Calculated properties

Crystal; System; Theory; Remark; Integrated s spin density within the atom's PAW sphere [electrons]; Spin-up minus spin-down p occupancy of the atom's PAW sphere [electrons]; d-orbital spin population in the atom's PAW sphere [electrons]
reduced-density amorphous InGaZnO₄ (ρ = 5.24 g cm⁻³); "Zn atom (neighbours O at 1.83, 1.91 and 2.08 Å; nearest metal Ga at 2.68 Å; 2.15 Å from the defect) at an O vacancy (charge +1; the missing O was bonded to 2 Ga and 2 Zn; nearest metals Ga at 1.7 Å, Zn at 2.1 Å, Zn at 2.3 Å, Ga at 2.6 Å and Zn at 3.5 Å)"; LAK on r2SCAN geometries; "a learned potential made the glass; the structure isn't a minimum in HSE06; this form is never the stable one in HSE06"; 0.006; 0.018; 0.015